First-principles data

Within BEEF-vdW, Ag2ZnSiSe2Te2 (C2, #5) is found to have a volume of 28.5 Å³ per atom.

LiNiO6I (P312, #149) was studied in PBEsol+U, where its lowest optical phonon at the zone centre (negative if imaginary) equals 185.5 cm⁻¹.

Within PBEsol+DMFT, CoNi7B4 (Amm2, #38) (under uniaxial strain of +1% in the [001] direction) is found to have a largest lasting moment of a d shell in the paramagnet of 0.381 μB, a largest instantaneous moment of a d shell of 1.460 μB and a mass enhancement of the quasiparticles of 1.481.

LuAlB2O6 (R-3, #148) was studied in WC, where its theoretical smallest direct gap equals 5.817 eV.

Mg3SnSeTe3 (R3m, #160) was studied in rSCAN, where its theoretical smallest direct gap equals 1.403 eV.

Within HLE16, PbMg7S6Se2 (P3m1, #156) (lattice parameters set to CdMg7S6Se2 values) (remark: doubtful) is found to have a hole mass (harmonic mean over directions) of 5.375 m_e.

NbV2W9 (Immm, #71) (shear strain of +1.8% between the [010] and [001] directions) was studied in PET-OMat-S (machine-learned potential), where its energy relative to the unstrained cell equals 1.474 meV/atom and its shear stress equals 1.688 GPa.

Within PBEsol+DMFT, CrTi5MoN7 (R3m, #160) (lattice parameters set to CrTi5HfN7 values) is found to have a largest lasting moment of a d shell in the paramagnet of 2.149 μB and a largest instantaneous moment of a d shell of 2.611 μB.